{"formula": "TiSn2S4Se2", "sg": "Cm, monoclinic", "xc": "PBE+D3(BJ)", "atomic volume [A^3/atom]": 22.3}
{"formula": "Li2PtH4", "sg": "I4/mmm, tetragonal", "case": "neutral vacancy on the Li sublattice, 28-atom cell", "xc": "r2SCAN", "total spin magnetic moment of the cell [Bohr magnetons]": 1, "largest local spin magnetic moment μ_spin [Bohr magnetons]": 0.179}
{"formula": "ZrTi2N3", "sg": "P-3m1, trigonal", "case": "neutral vacancy on the N sublattice (next to 6 Ti), 24-atom cell", "xc": "PBE", "average outward breathing displacement of the defect's nearest neighbours [Å]": 0.073, "maximum host-atom displacement Δr_max [Å]": 0.074}
{"formula": "In2GaAs3", "sg": "I-4m2, tetragonal", "case": "(100) face, 4.2 Å film", "xc": "LDA", "electron affinity χ [eV]": 4.12}
{"formula": "Ge2SSe", "sg": "Pmc21, orthorhombic", "case": "two-dimensional structure, 1 layer", "xc": "LDA", "electron affinity χ [eV]": 3.87}
{"formula": "B2NP", "sg": "R3m", "xc": "PBE", "a-axis length [Å]": 2.915, "lattice parameter c [Å]": 14.47, "ρ [g cm⁻³]": 3.114, "mean distance to the closest neighbouring atom [Å]": 1.694, "separation of the closest pair of atoms [Å]": 1.583}
{"formula": "CsK3Ag4O4", "sg": "Imm2, orthorhombic", "xc": "PBEsol", "remark": "doubtful", "hole effective mass (harmonic mean over directions) [m0]": 2.477}
{"formula": "Ta2WMo2", "sg": "Fmmm, orthorhombic", "xc": "PBEsol", "formation enthalpy [eV per atom]": -0.06}
{"formula": "cubic K2PtBr6", "sg": "Fm-3m", "case": "(111) surface, 12.2 Å film", "xc": "r2SCAN", "computed lowest direct band-gap energy E_dir [eV]": 1.594}
{"formula": "Cd", "sg": "Fm-3m", "case": "(001) surface, 11.3 Å film", "xc": "PBE+SOC", "remark": "doubtful", "N(E) within ~0.2 eV of E_F [states/eV per atom]": 0.445}
{"formula": "Mn3Fe3GaAs", "sg": "P-4m2, tetragonal", "xc": "PBEsol", "net spin moment [μB/atom]": 1.50}
{"formula": "magnesium oxide", "sg": "P42/mnm, tetragonal", "case": "(100) face, 11.1 Å film", "xc": "PBE", "surface formation energy [J/m^2]": 0.93, "experiment": "MgO (Fm-3m): surface energy = 1.2 J/m² ((100) face, fracture energy, fracture experiments)"}
{"formula": "cubic Laves phase SrPd2", "case": "neutral vacancy on the Sr sublattice, 24-atom cell", "xc": "LDA", "N(E) within ~0.4 eV of E_F [states/eV per atom]": 0.462}
{"formula": "Lu2Si2O7", "sg": "C2/m", "case": "(110) surface, 16.0 Å film", "xc": "BLYP", "remark": "doubtful: it includes the strain energy of another functional's geometry", "surface formation energy [J/m^2]": 0.95}
{"formula": "C15 MgZn2", "case": "neutral vacancy on the Mg sublattice, 24-atom cell, Mg-rich", "xc": "PBEsol", "formation enthalpy [eV]": 1.13}
{"formula": "LaGeSi", "sg": "I-4m2, tetragonal", "case": "(100) face, 6.4 Å film", "xc": "r2SCAN", "remark": "doubtful: it includes the strain energy of another functional's geometry", "surface formation energy [J/m^2]": 0.99}